First-principles data

monoclinic Co₃Sn₃As₄ (P2₁/c)
functional: r²SCAN+rVV10
average volume per atom: 17.7 Å3/atom